formula	symmetry	system	functional	remark	result
neutral Br atom interacting with a neutral Mo atom in vacuum	-	lowest electronic state found, head-on collision, by centre-of-mass energy	scalar-relativistic ωB97M-V	not checked against measurements	classical turning point at 1000 eV 0.633 Å; classical turning point at 3000 eV 0.4562 Å
the gas-phase dissociative electron attachment e⁻ + Nb(SiH3)Cl4 → Nb(SiH3)Cl3⁻ + Cl	-	-	PBE0-D3(BJ)//ωB97X-D3(BJ)	not checked against measurements	thermodynamic threshold (T = 0 K) 0.76 eV
m-hafnium dioxide	-	Ruᵢ, charge +3, spin 1/2, about Ci symmetry, nucleus: Hf with 7 O at 2.03 to 2.28 Å and 1 Ru at 2.58 Å, 2.58 Å from the atom with the most spin, mean of 2 alike	DD-PBE0 on HSE06 geometries	-	atomic spin population (Voronoi partitioning) -0.004 electrons
hydrogenated amorphous silicon carbonitride (SiCN:H) with 39% H (modelled as Si36N22C28H54)	-	one triplet O2 molecule, at one cell's lowest site, centred 2.89 Å from the nearest atom of the undisturbed glass, closest contact O to H 2.73 Å, at rest	r2SCAN+rVV10	the glass is a bond-switching model; the search can miss sites where the gas takes an electron or reacts	rigid-host harmonic ω_max of the guest 1620 cm⁻¹; ω_harm of the guest (2nd highest mode, fixed host) 60 cm⁻¹; 3rd largest harmonic wavenumber of the guest species with the host immobilized 50 cm⁻¹; 4th highest harmonic normal-mode frequency of the gas species with the glass network fixed 40 cm⁻¹; 5th highest harmonic normal-mode frequency of the gas species with the glass network fixed 40 cm⁻¹
reaction Ti(N(CH3)2)3(Cp)* → Ti(CH3NCH2)(N(CH3)2)2(Cp)* + H* on Al-terminated γ-TiAl(110)	-	-	harmonic transition-state theory on RPBE//rev-vdW-DF2	the reactant is unbound in this method, so this means little	log10 k_fwd (s⁻¹) at 200 °C -1.7; log10 k_fwd (s⁻¹) at 300 °C 0.8; log10 k_fwd (s⁻¹) at 400 °C 2.5
orthorhombic lutetium monosilicide (LuSi)	Cmcm	0.2 at.% excess Lu	PBEsol + transition-state theory with r2SCAN vibrations	the same calculation in r2SCAN missed its lab check on diffusion in compounds; a lower path may exist	activation energy for net-transport (not tracer) diffusion of Si along the b axis at 300 °C 3.96 eV; log10 of the mass-transport (non-tracer) diffusion coefficient of Si along the b axis in cm²/s at 100 °C -55.2; log10 of the mass-transport (non-tracer) diffusion coefficient of Si along the b axis in cm²/s at 300 °C -36.5; log10 of the mass-transport (non-tracer) diffusion coefficient of Si along the b axis in cm²/s at 400 °C -31.3
cubic tantalum metal (Ta)	Im3̄m	in uniaxial strain normal to (111), lateral lattice held	r2SCAN	past the first instability in r2SCAN	volume change at 27% tensile strain 27.0 %; volume change at 30% tensile strain 30.0 %; volume change at 33% tensile strain 33.0 %; volume change at 36% tensile strain 36.0 %; volume change at 39% tensile strain 39.0 %; volume change at 42% tensile strain 42.0 %
wurtzite Al₀.₇₅Sc₀.₂₅N with substitutional Zn on 6.25% of cations, charge-compensated by N vacancies on 2.08% of the N sublattice	-	stress-free, one quasi-random Al33Sc12Zn3N47 cell	r2SCAN+rVV10	this method missed its lab check	in-plane optical dielectric constant (perpendicular to c) 4.92; ion-clamped dielectric constant parallel to c 5.17
(100) HfF₄ with one additional HfF₄ unit	-	reaction Hf* + 4 F* + CH4(g) → HfF3(CH3)(g) + HF(g) at the added Hf atom (originally bonded to 6 F), 1.52 nm² cell	RPBE//r2SCAN+rVV10	r2SCAN+rVV10 missed its lab check on which materials etch	ΔE_overall per atom removed 2.08 eV
AlCl3 adsorbed on a free monolayer of h-BN	-	coverage 0.74 per nm², intact	RPBE-D3//r2SCAN+rVV10	not checked against measurements; counts from the monomer, though the vapour can be largely dimers	adsorbate binding energy Eb (more negative = stronger binding) -0.69 eV
pristine Mo(110)	-	surface Mo atom (bonded to 10 Mo, and to N and Sn of the adsorbate; 0.2 Å above the adsorbate-free surface's top heavy atom; one of 3 alike) beside reacted Sn(NMe2)4 (split into C4H12N2Sn (on Mo) and 2 × C2H6N (on Mo)), coverage 0.89 per nm²	r2SCAN ΔSCF on r2SCAN+rVV10 geometries	its lab check passed, but had no case like this; other products may be lower	Mo 3d5/2 BE (vs. EF, one-point calibration to experiment) 227.78 eV; molybdenum 3d5/2 core-electron binding energy shift (ΔCEBE) from the same level in the substrate -0.11 eV; Mo 3d5/2 initial-state shift vs. the substrate line 0.00 eV; final-state contribution to the Mo 3d5/2 core-level shift relative to the substrate peak -0.11 eV
the gas-phase reaction Li(thd) → Li + thd	-	thd: 2,2,6,6-tetramethyl-3,5-heptanedionato	a collision-limit estimate on CCSD(T)//PBE0-D3(BJ)	not checked against measurements	log10 of an upper bound on the high-pressure rate constant in s⁻¹ at 200 °C -35.9; log10 of an upper bound on the high-pressure rate constant in s⁻¹ at 300 °C -26.5; log10 of an upper bound on the high-pressure rate constant in s⁻¹ at 400 °C -19.8
gas-phase reaction SiH2Br2 → SiBr2 + H2	-	-	transition-state theory on ωB97M(2)//PBE0-D3(BJ)	not checked against measurements	base-10 logarithm of the high-pressure limiting rate constant (in s⁻¹) at 200 °C -19.8; base-10 logarithm of the high-pressure limiting rate constant (in s⁻¹) at 300 °C -13.9; base-10 logarithm of the high-pressure limiting rate constant (in s⁻¹) at 400 °C -9.8
polar orthorhombic (Pca21) ZrO2 with Ge on 6.25% of the cation sites, with the dopants filling adjacent cation planes in turn, normal to the polar phase's c axis	-	stress-free, Zr30Ge2O64 cell, uniform polarization reversal with the polar and spacer layers swapping roles	r2SCAN+rVV10	this method missed its lab check; real films switch at far lower fields	intrinsic switching field from the maximum slope of the energy path, forward 5.1 MV/cm; Ec,int from the path's maximum slope, backward direction 7.1 MV/cm
hydroxylated monoclinic-phase ZrO₂ (001), bridging OH site density 7.5 per nm²	-	reaction O-H* + MoO2Cl2 → O-MoO2Cl* + HCl (first ligand exchange), 1.07 nm² cell	ωB97M-V//r2SCAN+rVV10	r2SCAN+rVV10 missed its lab check on barriers	activation energy from the adsorbed state 1.78 eV; ETS − E(separated reactants) -0.32 eV; Ea,rev (from an intermediate) 1.49 eV
Ir	Fm-3m	Be on Ir's site at the coherent twin boundary on (111)	RPBE on r2SCAN geometries	not checked against measurements	ΔE_seg (site adjacent to the fault plane, nearest position, negative = segregation favored) -0.163 eV
the reaction CHCCHCCCH* + O* → CHCCCHCC* + OH* on Ru(10-11)	-	-	RPBE//rev-vdW-DF2	not checked against measurements	energy change of the surface reaction, each species adsorbed on its own 0.53 eV
self-trapped holes (a peroxide at charge +2) in amorphous In-Ga-Zn oxide (In:Ga:Zn = 1:4:1)	-	on atoms within a few Å of an O site at the top of the valence band, originally bonded to Ga at 1.84 Å, Zn at 2.04 Å, Ga at 2.18 Å, In at 2.27 Å, Fermi level at the conduction band minimum, against the perfect film	DD-PBE0	a learned potential made the glass; not checked against measurements, and a related check on crystals missed; a single hole may be bound too weakly; one site in one model; includes a lasting rearrangement of the glass	energy required to form the defect in charge state +1 2.48 eV
sinoite (disilicon dinitride oxide)	-	H_O	r2SCAN	-	QTAIM charge of the H atom with the defect in the +1 charge state -0.74 e; QTAIM charge of the H atom with the defect in the -1 charge state -0.73 e
Zr adatom on free-standing 1L 1H-MoS₂ with one V_Mo point defect	-	where it lands, in a periodic sheet of 80 atoms	HSE06+rVV10 on r2SCAN+rVV10 geometries	-	energy of the highest occupied state referenced to the atom-side vacuum level -6.31 eV; ε_LUMO relative to E_vac on the atom's side -5.67 eV
InGaZnO₄ in a low-density amorphous state at 4.75 g/cm³	-	Zn atom (bonded to 4 O at 1.88 to 2.06 Å), defect-free, quenched sample 8	LAK on r2SCAN geometries	such values missed their lab check; a learned potential made the glass	⁶⁷Zn NQCC (C_Q) 29.1 MHz
a-SiO₂ with an OH site density of 4.1 sites/nm²	-	bis(acetylacetonato)dicarbonylruthenium adsorbed on a full inhibitor layer of bis(dimethylamino)dimethylsilane (bound by SiMe2(NMe2)2 + H* → SiC4H12N* + C2H7N; 2.1 per nm²), 1.45 nm² cell	optB88-vdW//r2SCAN+rVV10	not checked against measurements; one patch of a glass that a learned potential made; the slab has a lower form	molecular adsorption energy (negative if bound) -1.10 eV
diamond (carbon)	-	Ag_C	DD-RSH-CAM	less sure for a partly filled d or f shell	E(2+/+) - E_VBM 0.58 eV; E_CBM - E(2+/+) 4.98 eV; E(+/0) - E_VBM 1.60 eV; E_CBM - E(+/0) 3.96 eV; E(0/-) - E_VBM 3.58 eV; E_CBM - E(0/-) 1.98 eV
wurtzite Al0.75Sc0.25N with Si on 2.08% of the cation sites and C on 2.08% of the anion sites	-	stress-free, one quasi-random Al35Sc12SiCN47 cell, single domain	r2SCAN+rVV10	this method missed its lab check	d33 15.4 pm/V; d31 -5.6 pm/V; d15 -2.4 pm/V; effective piezoelectric coefficient d33,f of a clamped film along c 9.45 pm/V
cubic elemental silver (Ag)	Fm3̄m	cleavage through a sheet of Cu on Ag sites in the (111) plane, 3.42 Cu per nm² or 1 per 4 primitive cells of the plane, neutral cell, cut between atomic planes 2.37 Å apart	r2SCAN	-	unrelaxed E_sep (opening δ = 2.2 Å) 1.779 J m⁻²; decohesion energy for complete rigid separation 1.994 J m⁻²
β-Si₃N₄(0001) with mixed OH/NH termination (6.0 and 6.0 groups per nm², respectively)	-	acetylacetone (enol) adsorbed, 1.50 nm² cell	rev-vdW-DF2//r2SCAN+rVV10	not checked against measurements; the slab has a lower form	molecular adsorption energy (negative if bound) -0.70 eV
gas-phase protolysis Ru(C2H5)Cp(CO)2 + HCl → Ru(C2H5)Cl(CO)2 + CpH	-	-	transition-state theory with Eckart tunneling on ωB97M-V//ωB97X-D3(BJ) (ωB97X-V for some structures)	this method missed its lab check on rates; part of the path wasn't followed, so the barrier may be higher; a lower saddle may exist	common logarithm of the high-pressure limiting rate coefficient in cm³ molecule⁻¹ s⁻¹ at 100 °C -32.2; common logarithm of the high-pressure limiting rate coefficient in cm³ molecule⁻¹ s⁻¹ at 200 °C -28.2; common logarithm of the high-pressure limiting rate coefficient in cm³ molecule⁻¹ s⁻¹ at 300 °C -25.5; common logarithm of the high-pressure limiting rate coefficient in cm³ molecule⁻¹ s⁻¹ at 400 °C -23.6
thin melt-and-quench SiO₂ overlayer on the (110) surface of CsCl-type IrAl	-	layer of 38 atoms per nm², mean of 2 samples, 101 Å² surface cell	LAK + Boltzmann transport	the same calculation in r2SCAN missed its lab check on pure metals; a learned potential made the layer; a wider cell would probably scatter more	1 - p (0 for a specular surface) 0.452; dρ/d(1/t) per surface in the thick-film limit, averaged over transport directions 22.06 μΩ cm nm; (ρ_film − ρ0)·t/2 for a thick film with two identical surfaces, j ∥ [001] 15.91 μΩ cm nm; (ρ_film − ρ0)·t/2 for a thick film with two identical surfaces, j ∥ [11̄0] 28.40 μΩ cm nm
reaction Ti(CH3)2Cp2* → Ti(CH2)(CH3)Cp2* + H* on Si-terminated TiSi(210) (axes b < c < a)	-	-	harmonic transition-state theory on RPBE//rev-vdW-DF2	the barrier may be too low, as DFT didn't follow the whole path; the reactant is unbound in this method, so this means little	log10 k_fwd (s⁻¹) at 200 °C 0.4; log10 k_fwd (s⁻¹) at 300 °C 2.5; log10 k_fwd (s⁻¹) at 400 °C 4.0
Mo(C₆H₆)₂ on Si-terminated h-MoSi₂(101̄1)	-	-	detailed balance with unit sticking on r2SCAN+rVV10//rev-vdW-DF2	the same calculation in rev-vdW-DF2 missed its lab check on binding energies	log10 k_des (s⁻¹) at 200 °C 2.5; log10 k_des (s⁻¹) at 300 °C 4.8; log10 k_des (s⁻¹) at 400 °C 6.5
AlN(0001) with 75% of the surface Al atoms bearing NH₂ and 25% bearing NH₃	-	reaction Mo(CO)6 → Mo(CO)5* + CO, 1.00 nm² cell	r2SCAN+rVV10	not checked against measurements; the polar slab has an unscreened field	reaction energy from the separated reactants to the adsorbed products 0.12 eV; ΔE, separated reactants → separated products 0.31 eV; product desorption energy 0.19 eV
gas-phase reaction InCl2(NHEt) → InCl2 + NHEt	-	-	a collision-limit estimate on PBE0-D3(BJ)	not checked against measurements	log10 of an upper bound on the high-pressure rate constant in s⁻¹ at 200 °C -7.8; log10 of an upper bound on the high-pressure rate constant in s⁻¹ at 300 °C -3.1; log10 of an upper bound on the high-pressure rate constant in s⁻¹ at 400 °C 0.2